Calculated properties

transition-state theory on RPBE//r²SCAN+rVV10 run on (0001) surface of β-Si3N4 covered with NH2 (6.0 nm⁻²) and NH (6.0 nm⁻²), reaction N-H* + SnCl4 → N-SnCl3* + HCl (first ligand exchange), 1.50 nm² cell (remark: r2SCAN+rVV10 missed its lab check on barriers) finished: log10 of the rate of crossing the barrier in s⁻¹ (from the gas at 1 Torr, per free site, 100 °C) = -18.3, log10 of the rate of crossing the barrier in s⁻¹ (from the gas at 1 Torr, per free site, 200 °C) = -14.4, log10 of the rate of crossing the barrier in s⁻¹ (from the gas at 1 Torr, per free site, 300 °C) = -11.9, log10 of the rate of crossing the barrier in s⁻¹ (from the gas at 1 Torr, per free site, 400 °C) = -10.1
binary-encounter-Bethe (BEB) theory on G0W0 levels//ωB97X-D3(BJ) run on gaseous LiBr, name: lithium bromide (remark: not checked against measurements) finished: total electron-impact ionization cross section at 70 eV = 7.40 Å², total electron-impact ionization cross section at 100 eV = 6.66 Å², total electron-impact ionization cross section at 200 eV = 4.76 Å², total electron-impact ionization cross section at 500 eV = 2.58 Å², total electron-impact ionization cross section at 1000 eV = 1.52 Å²
RPBE run on one Mo adatom at the triangular-microfaceted B step of the Pd(111) surface (remark: the same calculation in r2SCAN+rVV10 missed its lab check on barriers; the adatom is metastable, as it's lower once it enters or rearranges the surface; functionals disagree on its spin; the slab's magnetism may be an artefact) finished: hopping barrier on the upper terrace = 0.035 eV, hopping barrier along the step's foot = 0.214 eV, barrier for descending the step by a hop, from its upper edge = 0.867 eV, Ehrlich-Schwoebel barrier by a hop (descent saddle less terrace saddle) = 0.832 eV, barrier for descending the step by exchange, from its upper edge = 0.104 eV, Ehrlich-Schwoebel barrier by exchange (descent saddle less terrace saddle) = 0.069 eV
rev-vdW-DF2 in Quantum ESPRESSO on VASP's geometries run on a parallel bilayer of CdI2-type ZnBr2 on SnS2 midway between AbC AbC and AbC BcA stacking, sites lettered from the bottom, anions in capitals, strained to a common lattice (remark: not checked against measurements; sensitive to the choice of valence shells) finished: energy relative to AbC AbC stacking = 15.63 meV per unit cell
r²SCAN run on a-InGaZnO4 model prepared by cooling at 3 K/ps, Ga atom (bonded to 4 O; 3.64 Å from the defect) at an O vacancy (charge 0; the missing O was bonded to 1 In, 1 Ga and 1 Zn; nearest metals Ga at 1.6 Å, Zn at 1.6 Å, In at 1.9 Å, Ga at 3.5 Å and Ga at 3.6 Å) (remark: not checked against measurements; a learned potential made the glass; with the core hole its sign may differ) finished: initial-state Ga 1s binding-energy shift (relative to its element's mean in the defect-free film) = -0.12 eV, initial-state Ga 1s binding-energy shift (relative to the same atom without the defect) = -0.02 eV
ωB97X-D3(BJ) run on transition state of the gas-phase oxidative addition NbHCp2 + NH3 → NbH2(NH2)Cp2, singlet path finished: magnitude of the imaginary frequency = 1282 cm-1, total Hirshfeld charge on the first reactant's atoms = 0.18 e
r²SCAN+rVV10 run on a 6-atom Mn cluster on Mo(110), lowest flat-lying form finished: shortest Mn-Mn distance within the cluster = 2.74 Å, shortest distance to a surface Mo atom = 2.57 Å, net Bader charge on the cluster = 0.84 e, net Hirshfeld spin moment on the cluster = 0.0 μB, adhesion energy against the free cluster frozen in this shape (positive if bound) = 15.78 eV
DD-RSH-CAM run on rhombohedral germanium telluride, interstitial aluminum (remark: a lower state may be missing; the guest may have taken a host atom's site; spin-orbit coupling matters here, and is left out; this method missed its lab check) finished: transition level above valence band (+1/-1) = 0.15 eV, transition level below conduction band (+1/-1) = 0.39 eV
PBEsol at r²SCAN's lattice run on gallium phosphide, defect pair of phosphorus-site nitrogen and phosphorus-site oxygen, charge +1, Cs symmetry, local vibrational mode: the 2nd highest of 6 finished: harmonic wavenumber (64-site cell, one k-point) = 457 cm-1
RPBE run on one adsorbed Sb atom on the bare (110) surface of RuO2, unreacted with the surface (remark: the same calculation in r2SCAN+rVV10 missed its lab check; the slab's magnetism may be an artefact) finished: binding energy against the free atom (positive if bound) = 2.03 eV
r²SCAN on r²SCAN+rVV10 geometries run on bare (111) slab of bixbyite-phase In2O3, Cl atom (bonded to Mo) of intact adsorbed MoO2Cl2, coverage 0.56 per nm² (remark: at best metastable, as a reacted form is lower; less sure, as electrons probably drifted into a level that the hole pulls down) finished: Bader charge of Cl (with the core hole, counting its charge) = 0.12 e, adsorbate's gain of Bader electrons with the core hole (which overstates the charge transfer) = 0.33
LAK on r²SCAN geometries run on Zn-doped AlP (F-43m, 3.8×10²⁰ cm⁻³, 1.56% of Al sites substituted), periodic array of neutral dopants, at the undoped r2SCAN lattice, no spin-orbit coupling (remark: the same calculation in HSE06 missed its lab check) finished: optical effective mass of the holes = 0.769 m_e, unscreened plasma energy = 0.826 eV